Computed values

N-decorated V_O near the interface between Al₂SiO₅ and GaN(0001), 0.8 Å deep in a-Al₂SiO₅ on Ga-face GaN (0001), interface 1 / r²SCAN (remark: one site in one model; a metastable level in HSE06; the same calculation in HSE06 missed its lab check) / trap energy ET − EV for the +2/+1 transition, with respect to the GaN valence band 1.10 eV
C on Ga's site with added H near the interface of Si3N4 on the polar faces of GaN, 3.7 Å deep in GaN, interface 1, Ga-face (0001) GaN/Si₃N₄ / r²SCAN (remark: one site in one model; a metastable level in HSE06; the passivant doesn't stay bonded at the defect; the same calculation in HSE06 missed its lab check) / trap energy ET − EV for the +2/+1 transition, with respect to the GaN valence band 1.59 eV / trap energy ET − EV for the +1/0 transition, with respect to the GaN valence band 1.29 eV